First-principles data

Q: What does RPBE//rev-vdW-DF2 give for the reaction NiCp(NO)(g) + 5 O2(g) → Ni(s) + 5 CO2(g) + 3/2 H2(g) + 1/2 N2(g) + H2O(g) (remark: this method missed its lab check, putting depositions too far uphill)?
A: The reaction energy (electronic) is -22.30 eV, the reaction free energy at 200 °C with each gas at 1 bar is -23.50 eV, the reaction free energy at 300 °C with each gas at 1 bar is -23.72 eV and the reaction free energy at 400 °C with each gas at 1 bar is -23.95 eV.

Q: What does RPBE//rev-vdW-DF2 give for the reaction TiF4(g) + 3/2 Si2H6(g) → TiSi2(s) + SiF4(g) + 9/2 H2(g) (remark: this method missed its lab check, putting depositions too far uphill)?
A: The reaction energy (electronic) is -0.69 eV, the reaction free energy at 200 °C with each gas at 1 bar is -2.02 eV, the reaction free energy at 300 °C with each gas at 1 bar is -2.27 eV and the reaction free energy at 400 °C with each gas at 1 bar is -2.52 eV.

Q: What does rev-vdW-DF2 give for the reaction Sc(Me-amd)Cp2(g) + 3/2 SiCl4(g) → ScSi(s) + 1/2 SiCl2(g) + 7 C2H2(g) + N2(g) + 5 HCl(g) (Me-amd: N,N'-dimethylacetamidinate) (remark: this method missed its lab check, putting depositions too far uphill)?
A: The reaction energy (electronic) is 23.47 eV, the reaction free energy at 200 °C with each gas at 1 bar is 14.04 eV, the reaction free energy at 300 °C with each gas at 1 bar is 12.34 eV and the reaction free energy at 400 °C with each gas at 1 bar is 10.63 eV.

Q: What does r2SCAN+rVV10//rev-vdW-DF2 give for the reaction 13/2 [Al(N(CH3)2)3]2(g) + 12 Ti(CH3)Cl3(g) → Ti3Al(s) + 12 Al(N(CH3)2)2(CH3)(g) + 9 TiCl4(g) + 15 CH3NCH2(g) + 15/2 H2(g) (remark: this method missed its lab check, putting depositions too far uphill)?
A: The reaction energy (electronic) is 36.58 eV, the reaction free energy at 200 °C with each gas at 1 bar is 13.99 eV, the reaction free energy at 300 °C with each gas at 1 bar is 9.89 eV and the reaction free energy at 400 °C with each gas at 1 bar is 5.81 eV.

Task: estimate the r2SCAN+rVV10//rev-vdW-DF2 result for the reaction Mo((CH3)3CN)2(N(CH3)2)2(g) + 8 O3(g) → Mo(s) + 12 CO2(g) + 15 H2(g) + 2 N2(g) (remark: this method missed its lab check, putting depositions too far uphill).
Answer: reaction energy (electronic) -54.18 eV, reaction free energy at 200 °C with each gas at 1 bar -68.81 eV, reaction free energy at 300 °C with each gas at 1 bar -71.31 eV and reaction free energy at 400 °C with each gas at 1 bar -73.82 eV

Q: What does r2SCAN+rVV10//rev-vdW-DF2 give for HfF4(g) + 3 SiH3N(CH3)2(g) → HfSi(s) + 3 CH3NCH2(g) + 2 SiF2(g) + 6 H2(g) (remark: this method missed its lab check, putting depositions too far uphill)?
A: The reaction energy (electronic) is 7.86 eV, the reaction free energy at 200 °C with each gas at 1 bar is 2.85 eV, the reaction free energy at 300 °C with each gas at 1 bar is 1.97 eV and the reaction free energy at 400 °C with each gas at 1 bar is 1.08 eV.

Task: estimate the rev-vdW-DF2 result for the net deposition reaction ZrI4 (g) + 4 SiH2Cl2 (g) -> ZrSi2 (s) + 2 SiI2 (g) + 8 HCl (g) (remark: this method missed its lab check, putting depositions too far uphill).
Answer: reaction energy (electronic) 8.82 eV, reaction free energy at 200 °C with each gas at 1 bar 5.51 eV, reaction free energy at 300 °C with each gas at 1 bar 4.87 eV and reaction free energy at 400 °C with each gas at 1 bar 4.23 eV

Task: estimate the RPBE//rev-vdW-DF2 result for the reaction Rh(CH2CHCH2)(CO)2(g) + 17/6 O3(g) → Rh(s) + 3 CO2(g) + 2 CO(g) + 5/2 H2O(g) (remark: this method missed its lab check, putting depositions too far uphill).
Answer: reaction energy (electronic) -20.48 eV, reaction free energy at 200 °C with each gas at 1 bar -22.74 eV, reaction free energy at 300 °C with each gas at 1 bar -23.22 eV and reaction free energy at 400 °C with each gas at 1 bar -23.69 eV

Q: What does optB88-vdW//rev-vdW-DF2 give for the reaction 11/8 Mo5Si3(s) + MoOCl4(g) → 21/8 Mo3Si(s) + 1/2 SiO2(s) + SiCl4(g) (remark: this method missed its lab check, putting depositions too far uphill)?
A: The reaction energy (electronic) is -3.27 eV, the reaction free energy at 200 °C with each gas at 1 bar is -3.03 eV, the reaction free energy at 300 °C with each gas at 1 bar is -2.99 eV and the reaction free energy at 400 °C with each gas at 1 bar is -2.94 eV.

Q: What does rev-vdW-DF2 give for the reaction 1/2 [Cu(iPr-amd)]2(g) → Cu(s) + CH3CH(CH3)NC(CH3)NC(CH3)CH3(g) + 1/2 H2(g) (iPr-amd: N,N'-diisopropylacetamidinate) (remark: this method missed its lab check, putting depositions too far uphill)?
A: The reaction energy (electronic) is 0.51 eV, the reaction free energy at 200 °C with each gas at 1 bar is -0.52 eV, the reaction free energy at 300 °C with each gas at 1 bar is -0.70 eV and the reaction free energy at 400 °C with each gas at 1 bar is -0.89 eV.

Task: estimate the optB88-vdW//rev-vdW-DF2 result for the reaction Co(Me-amd)2(g) + 2 SiH3CH3(g) → CoSi2(s) + 2 CH3CHNCH3(g) + C2H4(g) + 2 HCN(g) + 5 H2(g) (Me-amd: N,N'-dimethylacetamidinate) (remark: this method missed its lab check, putting depositions too far uphill).
Answer: reaction energy (electronic) 3.01 eV, reaction free energy at 200 °C with each gas at 1 bar -1.96 eV, reaction free energy at 300 °C with each gas at 1 bar -2.82 eV and reaction free energy at 400 °C with each gas at 1 bar -3.70 eV

Q: What does r2SCAN+rVV10//rev-vdW-DF2 give for the reaction MoOCl4(g) + Si3H8(g) → MoSi2(s) + SiCl4(g) + 3 H2(g) + H2O(g) (remark: this method missed its lab check, putting depositions too far uphill)?
A: The reaction energy (electronic) is -4.66 eV, the reaction free energy at 200 °C with each gas at 1 bar is -5.92 eV, the reaction free energy at 300 °C with each gas at 1 bar is -6.19 eV and the reaction free energy at 400 °C with each gas at 1 bar is -6.45 eV.

Task: estimate the rev-vdW-DF2 result for the reaction Cu(hfac)(cod)(g) + Al(CH3)3(g) + 10 H2(g) → CuAl(s) + cod(g) + CH3CCH(g) + C2H4(g) + 3 CH4(g) + 2 H2O(g) + 6 HF(g) (cod: 1,5-cyclooctadiene, hfac: hexafluoroacetylacetonate) (remark: this method missed its lab check, putting depositions too far uphill).
Answer: reaction energy (electronic) -5.03 eV, reaction free energy at 200 °C with each gas at 1 bar -5.93 eV, reaction free energy at 300 °C with each gas at 1 bar -6.39 eV and reaction free energy at 400 °C with each gas at 1 bar -6.82 eV

Q: What does optB88-vdW//rev-vdW-DF2 give for the reaction 3 Ni(tmeda)Cl2(g) + 7 AlI3(g) → Ni3Al(s) + 6 AlClI2(g) + 3 tmeda(g) + 9/2 I2(g) (tmeda: tetramethylethylenediamine) (remark: this method missed its lab check, putting depositions too far uphill)?
A: The reaction energy (electronic) is 2.91 eV, the reaction free energy at 200 °C with each gas at 1 bar is -0.34 eV, the reaction free energy at 300 °C with each gas at 1 bar is -0.94 eV and the reaction free energy at 400 °C with each gas at 1 bar is -1.54 eV.

Q: What does rev-vdW-DF2 give for the reaction Ir(hfac)(CO)2(g) + BH3(g) → Ir(s) + BH2OC(CF3)(CHC(CF3)(O))(g) + 2 CO(g) + 1/2 H2(g) (hfac: hexafluoroacetylacetonate) (remark: this method missed its lab check, putting depositions too far uphill)?
A: The reaction energy (electronic) is -0.48 eV, the reaction free energy at 200 °C with each gas at 1 bar is -1.52 eV, the reaction free energy at 300 °C with each gas at 1 bar is -1.73 eV and the reaction free energy at 400 °C with each gas at 1 bar is -1.93 eV.

Q: What does optB88-vdW//rev-vdW-DF2 give for the reaction 2 Ni(acac)2(g) + 7/2 [AlCl3]2(g) + 13/2 H2(g) → Ni2Al3(s) + 4 Al(acac)Cl2(g) + 13 HCl(g) (acac: acetylacetonate) (remark: this method missed its lab check, putting depositions too far uphill)?
A: The reaction energy (electronic) is 5.41 eV, the reaction free energy at 200 °C with each gas at 1 bar is 1.74 eV, the reaction free energy at 300 °C with each gas at 1 bar is 0.99 eV and the reaction free energy at 400 °C with each gas at 1 bar is 0.25 eV.

Task: estimate the rev-vdW-DF2 result for the reaction CoCp(CO)2(g) + 5 NH3(g) → Co(s) + 5 HCN(g) + 2 CO(g) + 15/2 H2(g) (remark: this method missed its lab check, putting depositions too far uphill).
Answer: reaction energy (electronic) 11.81 eV, reaction free energy at 200 °C with each gas at 1 bar 4.44 eV, reaction free energy at 300 °C with each gas at 1 bar 3.29 eV and reaction free energy at 400 °C with each gas at 1 bar 2.12 eV

Task: estimate the rev-vdW-DF2 result for the reaction 3.362 W(s) + CH3CH(CH3)OH(g) → 0.02128 W17O47(s) + 3 WC(s) + 4 H2(g) (remark: not checked against measurements).
Answer: reaction energy (electronic) -1.14 eV, reaction free energy at 200 °C with each gas at 1 bar -3.40 eV, reaction free energy at 300 °C with each gas at 1 bar -3.68 eV and reaction free energy at 400 °C with each gas at 1 bar -3.97 eV

Task: estimate the RPBE//rev-vdW-DF2 result for the reaction 3 Hf(N(CH3)2)4(g) + SiCl4(g) → Hf2Si(s) + HfCl4(g) + 12 CH3NCH2(g) + 6 H2(g) (remark: this method missed its lab check, putting depositions too far uphill).
Answer: reaction energy (electronic) 12.28 eV, reaction free energy at 200 °C with each gas at 1 bar 0.12 eV, reaction free energy at 300 °C with each gas at 1 bar -1.99 eV and reaction free energy at 400 °C with each gas at 1 bar -4.11 eV

Q: What does RPBE//rev-vdW-DF2 give for the reaction of one gaseous WF6 with one gaseous B2H6 to give solid tungsten plus 2 gaseous BF3 and 3 gaseous H2 (remark: this method missed its lab check, putting depositions too far uphill)?
A: The reaction energy (electronic) is -3.17 eV, the reaction free energy at 200 °C with each gas at 1 bar is -5.25 eV, the reaction free energy at 300 °C with each gas at 1 bar is -5.62 eV and the reaction free energy at 400 °C with each gas at 1 bar is -5.99 eV.

Q: What does RPBE//rev-vdW-DF2 give for the reaction 5 Ti(N(CH3)2)4(g) + 3/2 Si3H8(g) → Ti5Si3(s) + 20 CH3NCH2(g) + 13 H2(g) + 3/2 SiH4(g) (remark: this method missed its lab check, putting depositions too far uphill)?
A: The reaction energy (electronic) is 21.39 eV, the reaction free energy at 200 °C with each gas at 1 bar is -0.29 eV, the reaction free energy at 300 °C with each gas at 1 bar is -4.07 eV and the reaction free energy at 400 °C with each gas at 1 bar is -7.88 eV.

Task: estimate the RPBE//rev-vdW-DF2 result for the reaction Ru(hfac)2(CO)2(g) + 3 O2(g) + 10/3 NH3(g) → Ru(s) + 12 CO(g) + 5/3 N2(g) + 12 HF(g) (hfac: hexafluoroacetylacetonate) (remark: this method missed its lab check, putting depositions too far uphill).
Answer: reaction energy (electronic) -5.59 eV, reaction free energy at 200 °C with each gas at 1 bar -20.61 eV, reaction free energy at 300 °C with each gas at 1 bar -23.46 eV and reaction free energy at 400 °C with each gas at 1 bar -26.29 eV

Q: What does rev-vdW-DF2 give for the reaction Pt(acac)2(g) + 3/4 Zn(C2H5)2(g) → Pt(s) + 3/4 Zn(g) + 7/4 Hacac(g) + 15/8 C2H4(g) + 1/2 CO(g) (Hacac: acetylacetone (enol), acac: acetylacetonate) (remark: this method missed its lab check, putting depositions too far uphill)?
A: The reaction energy (electronic) is 0.83 eV, the reaction free energy at 200 °C with each gas at 1 bar is -1.61 eV, the reaction free energy at 300 °C with each gas at 1 bar is -2.08 eV and the reaction free energy at 400 °C with each gas at 1 bar is -2.53 eV.

Q: What does RPBE//rev-vdW-DF2 give for the reaction 6 W(s) + chd(g) → 6 WC(s) + 4 H2(g) (chd: 1,3-cyclohexadiene) (remark: not checked against measurements)?
A: The reaction energy (electronic) is -1.02 eV, the reaction free energy at 200 °C with each gas at 1 bar is -3.29 eV, the reaction free energy at 300 °C with each gas at 1 bar is -3.57 eV and the reaction free energy at 400 °C with each gas at 1 bar is -3.85 eV.

Task: estimate the optB88-vdW//rev-vdW-DF2 result for the reaction Ni(iPr-amd)2(g) + 2 SiH4(g) → NiSi2(s) + 2 CH3CH(CH3)NCHCH3(g) + 2 CH3CN(g) + C2H4(g) + 5 H2(g) (iPr-amd: N,N'-diisopropylacetamidinate) (remark: this method missed its lab check, putting depositions too far uphill).
Answer: reaction energy (electronic) 2.07 eV, reaction free energy at 200 °C with each gas at 1 bar -3.58 eV, reaction free energy at 300 °C with each gas at 1 bar -4.61 eV and reaction free energy at 400 °C with each gas at 1 bar -5.63 eV

Q: What does rev-vdW-DF2 give for the reaction 106/5 CuAl(s) + Cu(acac)2(g) → 37/15 Cu9Al4(s) + 4/3 Al2O3(s) + 13/6 Al4C3(s) + 7/2 CH4(g) (acac: acetylacetonate) (remark: this method missed its lab check, putting depositions too far uphill)?
A: The reaction energy (electronic) is -17.23 eV, the reaction free energy at 200 °C with each gas at 1 bar is -18.26 eV, the reaction free energy at 300 °C with each gas at 1 bar is -18.37 eV and the reaction free energy at 400 °C with each gas at 1 bar is -18.51 eV.

Q: What does rev-vdW-DF2 give for the reaction 11/3 Ni2Al3(s) + Ni(tmeda)Cl2(g) → 25/3 NiAl(s) + 2 AlN(s) + 2 C(s) + 1/3 [AlCl3]2(g) + 4 CH4(g) (tmeda: tetramethylethylenediamine) (remark: this method missed its lab check, putting depositions too far uphill)?
A: The reaction energy (electronic) is -9.59 eV, the reaction free energy at 200 °C with each gas at 1 bar is -12.39 eV, the reaction free energy at 300 °C with each gas at 1 bar is -12.88 eV and the reaction free energy at 400 °C with each gas at 1 bar is -13.37 eV.

Q: What does RPBE//rev-vdW-DF2 give for the reaction 1/2 [Cu(Me-amd)]2(g) + 7/6 [AlI3]2(g) + 7/2 H2(g) → CuAl2(s) + 1/3 AlH2(Me-amd)(g) + 2/3 CH3CHNCH3(g) + 2/3 HCN(g) + 7 HI(g) (Me-amd: N,N'-dimethylacetamidinate) (remark: this method missed its lab check, putting depositions too far uphill)?
A: The reaction energy (electronic) is 6.84 eV, the reaction free energy at 200 °C with each gas at 1 bar is 3.74 eV, the reaction free energy at 300 °C with each gas at 1 bar is 3.18 eV and the reaction free energy at 400 °C with each gas at 1 bar is 2.63 eV.

Task: estimate the RPBE//rev-vdW-DF2 result for the reaction 2 Ni(EtCp)2(g) + SiH3Cl(g) → Ni2Si(s) + 4 cyclo[C(CHCH3)CHCHCHCH](g) + 3 H2(g) + HCl(g) (remark: this method missed its lab check, putting depositions too far uphill).
Answer: reaction energy (electronic) 1.25 eV, reaction free energy at 200 °C with each gas at 1 bar -2.69 eV, reaction free energy at 300 °C with each gas at 1 bar -3.38 eV and reaction free energy at 400 °C with each gas at 1 bar -4.07 eV

Task: estimate the r2SCAN+rVV10//rev-vdW-DF2 result for the net deposition reaction HfI4 (g) + 4 SiH4 (g) -> HfSi2 (s) + 2 SiI2 (g) + 8 H2 (g) (remark: this method missed its lab check, putting depositions too far uphill).
Answer: reaction energy (electronic) 3.55 eV, reaction free energy at 200 °C with each gas at 1 bar 0.49 eV, reaction free energy at 300 °C with each gas at 1 bar -0.08 eV and reaction free energy at 400 °C with each gas at 1 bar -0.67 eV

Q: What does r2SCAN+rVV10//rev-vdW-DF2 give for the net reaction Ni(CH2CHCH2)2 (gas) + 11 AlH(CH3)2 (gas) ⟶ NiAl3 (solid) + 2 Al(CH2CHCH2)(CH3)2 (gas) + 6 Al(CH3)3 (gas) + 11/2 H2 (gas) (remark: this method missed its lab check, putting depositions too far uphill)?
A: The reaction energy (electronic) is -8.07 eV, the reaction free energy at 200 °C with each gas at 1 bar is -7.53 eV, the reaction free energy at 300 °C with each gas at 1 bar is -7.48 eV and the reaction free energy at 400 °C with each gas at 1 bar is -7.43 eV.

Task: estimate the r2SCAN+rVV10//rev-vdW-DF2 result for the reaction Ti(C6H6)2(g) + (CH3)3CNH2(g) → TiN(s) + 2 C6H6(g) + CH3C(CH2)CH3(g) + 3/2 H2(g) (remark: this method missed its lab check, putting depositions too far uphill).
Answer: reaction energy (electronic) -2.08 eV, reaction free energy at 200 °C with each gas at 1 bar -4.01 eV, reaction free energy at 300 °C with each gas at 1 bar -4.34 eV and reaction free energy at 400 °C with each gas at 1 bar -4.66 eV